DFT results

compound; space group; case; method; result
ZnAl2GeN4; I-42m; at 300 K; DFT (r2SCAN); "phononic part of the thermal conductivity 79 W/(m·K); phonon thermal conductivity of the isotopically pure crystal 87 W/(m·K); lattice thermal conductivity at a grain size of 100 nm 24 W/(m·K); thermal diffusivity α (lattice only) 32 mm²/s; constant-volume heat capacity 2.49 MJ/(m³ K); anharmonic phonon linewidth as a percentage of phonon frequency (weighted by heat capacity) 0.43"
Sr₃RuO₆; R3̄; at 300 kelvin; DFT (r2SCAN); "phononic part of the thermal conductivity 4.8 W/(m·K); phonon thermal conductivity of the isotopically pure crystal 4.8 W/(m·K); lattice thermal conductivity at a grain size of 100 nm 2.9 W/(m·K); thermal diffusivity α (lattice only) 2.2 mm²/s; constant-volume heat capacity 2.17 MJ/(m³ K); anharmonic phonon linewidth as a percentage of phonon frequency (weighted by heat capacity) 2.4"
Hf₂N₂S; Immm; at 300 kelvin; DFT (r2SCAN); "lattice thermal conductivity κL in the a direction 20 W/(m·K); lattice thermal conductivity along [010] 18 W/(m·K); κph ∥ c 8.7 W/(m·K)"
SrTiTeO₆; P312; at 600 kelvin; DFT (r2SCAN); "phononic part of the thermal conductivity 3.0 W/(m·K); phonon thermal conductivity of the isotopically pure crystal 3.0 W/(m·K); lattice thermal conductivity at a grain size of 100 nm 2.5 W/(m·K); thermal diffusivity α (lattice only) 1.1 mm²/s; constant-volume heat capacity 2.73 MJ/(m³ K); anharmonic phonon linewidth as a percentage of phonon frequency (weighted by heat capacity) 4.0"